1. the aqueous cleavage of the Sn-O bond of Sn(OH)3-OSn(OH)3 (a cluster model of SnO2) by HF with H3O⁺, 3 further explicit waters, etchant at 1 mol/L, its parts already together, a path on which the metal first binds the new group: ωB97M-V/SMD//B3LYP-D4 (remark: this method missed its lab check; includes the metal's uptake of water; the metal may hold too few waters; forms with a further bridge, which can be much lower, were left out) relative Gibbs energy of the pre-reactive complex (25 °C, separated reactants as zero) -97.1 kJ/mol, G_rel of the 1st TS (forming Sn–F bond, 25 °C, zero at separated reactants) -75.3 kJ/mol, free energy at 25 °C of the intermediate with the bond unbroken and a new non-aqua ligand on the metal centre, relative to the isolated reactants -147.0 kJ/mol, G(TS2) − G(separated reactants) for the Sn–O bond-breaking step at 25 °C -100.2 kJ/mol, Gibbs free energy of the product complex relative to the separated reactants at 25 °C -111.4 kJ/mol
2. the aqueous cleavage of the Si-H bond of Si(SiH3)3-H (a cluster model of silicon) by OH⁻, 3 further explicit waters, etchant at 1 mol/L, associative path: DLPNO-CCSD(T)/CBS//B3LYP-D4 plus ωB97M-V/SMD solvation (remark: this method missed its lab check) relative Gibbs energy of the pre-reactive complex (25 °C, separated reactants as zero) 37.1 kJ/mol, G_rel of the 1st TS (forming Si–O bond, 25 °C, zero at separated reactants) 59.1 kJ/mol, ΔG of the adduct intermediate with respect to the separate reactants at 25 °C 43.5 kJ/mol, G_rel of the second TS (Si–H bond rupture with H transfer, 25 °C, zero at the isolated reactants) 88.3 kJ/mol, Gibbs free energy of the product complex relative to the separated reactants at 25 °C -52.4 kJ/mol
3. aqueous cleavage of the Si-Si bond of SiH(OSiH3)(SiH3)-SiH3 (a cluster model of silicon's native oxide) by water, associative pathway in pure water, 3 extra explicit H2O: ωB97M-V/SMD//B3LYP-D4 (remark: this method missed its lab check) relative Gibbs energy of the pre-reactive complex (25 °C, separated reactants as zero) 24.7 kJ/mol, G_rel of the 1st TS (forming Si–O bond, 25 °C, zero at separated reactants) 86.9 kJ/mol, free-energy difference at 25 °C (first intermediate, an adduct, minus separated reactants) 82.2 kJ/mol, G(INT2, adduct) − G(separated reactants) at 25 °C 90.7 kJ/mol, Gibbs energy of the third transition state relative to the separated reactants (Si-Si breaks and 2 H transfers, 25 °C) 106.2 kJ/mol, Gibbs free energy of the product complex relative to the separated reactants at 25 °C -80.7 kJ/mol
4. reaction of H₃O⁺(aq) with the SiCN model cluster Si(NH₂)₃-NHSi(CH₃)₃ that hydrolyzes the Si–N bond, 3 additional explicit water molecules, 1 M etchant, associative mechanism: ωB97M-V/SMD//B3LYP-D4 (remark: this method missed its lab check) relative Gibbs energy of the pre-reactive complex (25 °C, separated reactants as zero) -27.6 kJ/mol, G_rel of the 1st TS (forming Si–O bond, 25 °C, zero at separated reactants) -13.7 kJ/mol, free-energy difference at 25 °C (first intermediate, an adduct, minus separated reactants) -15.6 kJ/mol, ΔG‡(TS2, H transfer) measured from the separated reactants at 25 °C -2.2 kJ/mol, G(INT2, adduct) − G(separated reactants) at 25 °C -4.4 kJ/mol, ΔG(TS3, 2 H transfers) vs. separated reactants at 25 °C -2.4 kJ/mol
5. Si–O scission (cluster: Si(OSiH₃)₂(CH₃)-OSiH₃, model for: low-k OSG, etchant: aq. H₂F₃⁻), 3 additional explicit water molecules, 1 M etchant, associative mechanism: PBE0-D3(BJ)/SMD//B3LYP-D4 (remark: this method missed its lab check) relative Gibbs energy of the pre-reactive complex (25 °C, separated reactants as zero) 34.7 kJ/mol, G_rel of the 1st TS (forming Si–F bond, 25 °C, zero at separated reactants) 76.1 kJ/mol, ΔG of the adduct intermediate with respect to the separate reactants at 25 °C 67.4 kJ/mol, Gibbs free energy of the product complex relative to the separated reactants at 25 °C 31.9 kJ/mol
6. HF-promoted Si–N hydrolysis of the silicon nitride model cluster Si(NH₂)₃-NH₂ in water, 3 additional explicit water molecules, 1 M etchant, associative mechanism: LC-ωPBE-D3(BJ)/SMD//B3LYP-D4 (remark: this method missed its lab check) relative Gibbs energy of the pre-reactive complex (25 °C, separated reactants as zero) -3.1 kJ/mol, G_rel of the 1st TS (forming Si–O bond, 25 °C, zero at separated reactants) 20.2 kJ/mol, free-energy difference at 25 °C (first intermediate, an adduct, minus separated reactants) -12.9 kJ/mol, G(INT2, adduct) − G(separated reactants) at 25 °C -9.8 kJ/mol, ΔG(TS2, 2 H transfers) vs. separated reactants at 25 °C 0.7 kJ/mol, Gibbs free energy of the third intermediate (adduct) relative to the separated reactants at 25 °C -11.6 kJ/mol
7. breaking of the Ga-N bond in a cluster model of GaN, Ga(OH)₂(H₂O)-NH₂, on reaction with HBr in the aqueous phase, with 3 extra waters treated explicitly, 1 mol L⁻¹ preassembled etchant, metal first coordinates the incoming group: ωB97M-V/C-PCM//B3LYP-D4 (remark: this method missed its lab check; includes the metal's uptake of water; the metal may hold too few waters) relative Gibbs energy of the pre-reactive complex (25 °C, separated reactants as zero) -25.0 kJ/mol, G_rel of the 1st TS (forming Ga–Br bond, 25 °C, zero at separated reactants) -27.1 kJ/mol, free energy at 25 °C of the intermediate with the bond unbroken and a new non-aqua ligand on the metal centre, relative to the isolated reactants -34.1 kJ/mol, G(TS2) − G(separated reactants) for the Ga–N bond-breaking step at 25 °C 0.2 kJ/mol, Gibbs free energy of the product complex relative to the separated reactants at 25 °C -46.8 kJ/mol
8. aqueous cleavage of the Si-O bond of Si(OSi(OH)3)F2-OSi(OH)3 (a cluster model of SiO2) by OH⁻, 3 additional explicit water molecules, 1 M etchant, associative mechanism: LC-ωPBE-D3(BJ)/SMD//B3LYP-D4 (remark: this method missed its lab check) relative Gibbs energy of the pre-reactive complex (25 °C, separated reactants as zero) -43.6 kJ/mol, G(TS1) − G(separated reactants) for Si–O bond formation with H transfer at 25 °C -26.3 kJ/mol, ΔG of the adduct intermediate with respect to the separate reactants at 25 °C -60.9 kJ/mol, G(TS2) − G(separated reactants) for the Si–O bond-breaking step at 25 °C -7.5 kJ/mol, Gibbs free energy of the product complex relative to the separated reactants at 25 °C -37.4 kJ/mol